When the reaction Si-N + NH3 → Si-NH2 + H-N of one molecule with one Si-N bond in hydrogenated amorphous silicon carbon nitride (SiCN:H) with 39 at.% H (model composition Si$_{36}$N$_{22}$C$_{28}$H$_{54}$) (N bound to 3 Si is displaced from Si with 2 N and 2 C ligands, at a single representative 1.72 Å bond forming Si–N–Si angles of 113° and 121°) is calculated with rev-vdW-DF2 on r²SCAN+rVV10 geometries (remark: the same calculation in r2SCAN+rVV10 missed its lab check on reaction energies; the glass is a bond-switching model; other bonds change too; the attacked bond doesn't fully break), the energy of the product minus that of the free molecule plus the empty glass is 1.45 eV.
We ran r²SCAN+rVV10 on a C atom (bonded to H, 2 C and Zr; one of 5 alike) of intact adsorbed ZrCp(NMe2)3 on p(2×1)-O/Mo(110) (0.5 ML, threefold hollow) (coverage 0.89 × 10¹⁴ cm⁻²) (remark: at best metastable, as a reacted form is lower) and found that its C–H bond length is 1.08 Å, its min. C-C bond distance is 1.40 Å, its maximum C–C bond length is 1.42 Å, its C–Zr bond length is 2.60 Å and its vertical distance above the highest heavy atom of the adsorbate-free surface is 4.2 Å.
We ran r²SCAN+rVV10 on rev-vdW-DF2 geometries on an ordered monolayer of the thiol C6H5F9S (R-SH → RS* + H*, R = 1H,1H,2H,2H-perfluorohexyl, H* on a surface anion) on clean monoclinic HfO$_2$($\bar{1}$11) (Γ = 3.44 molecules nm⁻², 3/cell) (remark: not checked against measurements; protons moved, so the layer isn't quite the equation's product) and found that its SAM formation energy per molecule vs the unfunctionalized surface and gas-phase precursor (negative if exothermic) is -2.01 eV.
We ran LDA on polar orthorhombic (Pca21) Hf0.25Zr0.75O2 with Ba on 6.25% of the cation sites and compensating vacancies on 3.12% of the O sites (stress-free, one quasi-random Zr23Hf7Ba2O62 cell, single domain, axis 1 the long one and 3 along the polarization as counted from fluorite) (remark: not checked against measurements) and found that its stiffness coefficient C44 is 84 GPa, its stiffness coefficient C55 is 81 GPa and its stiffness coefficient C66 is 105 GPa.
When the gas-phase abstraction Ru(C2H5)Cp(CO)2 + H → Ru(CH3CH)Cp(CO)2 + H2 is calculated with PBE0-D3(BJ)//ωB97X-D3(BJ) (remark: the same calculation in ωB97M-V missed its lab check on transition metals' reaction enthalpies), the enthalpy of reaction at 298 K is -27.0 kJ/mol.
We ran PBE0-D3(BJ)/SMD//B3LYP-D4 with no outer waters on the aqueous conversion of [Co(C2H8N2)2(H2O)2]²⁺ (octahedral, quartet, ligand bound by 4 amine N) to [Co(C2H8N2)2(H2O)]²⁺ (square pyramidal, doublet, ligand bound by 4 amine N) (balanced by liquid water; ligand, in any protonation state: ethylenediamine) (remark: not checked against measurements) and found that its standard Gibbs energy difference (products − reactants) at 25 °C is 22.2 kJ/mol.
When gaseous InCl2(AsH3)⁺ (singlet, cation of: (arsine)dichloroindium) is calculated with ωB97X-D3(BJ), the In(center)–Cl(ligand) distance is 2.246 Å, the d(In–As) is 2.644 Å, the smallest As–In–Cl bond angle is 109 deg, the maximum As-In-Cl angle is 110 deg and the ∠Cl–In–Cl is 140 deg.
We ran transition-state theory on rev-vdW-DF2//r²SCAN+rVV10 on MoO2Br2 adsorbed on a-Ta$_2$O$_5$ (4.7 OH/nm²) (1.27 nm² supercell, gas pressure 10 Pa) (remark: not checked against measurements; includes a surface proton's move; one patch of a glass that a learned potential made; the slab has a lower form) and found that its log10 of the fractional coverage of physisorbed or chemisorbed intact molecules in equilibrium with the gas at 250 °C, not counting reactions is -2.3.
We ran RPBE//r²SCAN+rVV10 on initially bare amorphous Al2O3, after adsorbing 0.9 HF per nm² (1.11 nm² cell) (remark: a rebuilt layer, which a real surface needn't reach; one patch of a glass that a learned potential made) and found that its modification-induced vacuum level shift, measured against the potential deep inside the slab is 0.24 eV.
We ran scalar-relativistic r²SCAN on the antimony–barium neutral-atom pair in isolation (lowest-lying state found, unrestricted orbitals) and found that its excess of α over β electrons at an interatomic distance of 0.35 Å is 1, its excess of α over β electrons at an interatomic distance of 0.4 Å is 1, its excess of α over β electrons at an interatomic distance of 0.45 Å is 1, its excess of α over β electrons at an interatomic distance of 0.5 Å is 1, its excess of α over β electrons at an interatomic distance of 0.6 Å is 3 and its excess of α over β electrons at an interatomic distance of 0.7 Å is 1.
When La replacing Al in the W(110) / a-Al$_2$O$_3$ / W(110) stack with 6.2 O atoms per nm² in excess (in amorphous Al$_2$O$_3$, 9.5 Å from the outermost electrode layer at interface 1, site with 5 O nearest neighbours, areal density 8.8×10¹³ cm⁻²) is calculated with r²SCAN (remark: one site in one model; unstable Bader basins), the Bader electron transfer from the defect to the electrode is 0.01 and the net atomic charge of La from Bader analysis is 2.15 e.
We ran rev-vdW-DF2 on the transition-state structure for C diffusing into the Ir(100) slab (C coverage 1.7 atoms/nm², between the most stable surface site and the most stable subsurface site up to 2.15 Å deep) (remark: the real surface reconstructs, unlike this one) and found that its C height above the topmost atoms of the clean surface is -0.68 Å, its minimum C–Ir interatomic distance is 1.86 Å and its net charge on carbon (Bader partitioning) is -0.40 e.